Simulation summary

- Y-Ag-Au compound YAgAu$_6$ (space group C2/m, No. 12): DFT (r2SCAN) mean Bader basin volume V$_{Bader}$ of Y 13.4 Å^3, mean Bader basin volume V$_{Bader}$ of Ag 15.8 Å^3, mean Bader basin volume V$_{Bader}$ of Au 20.0 Å^3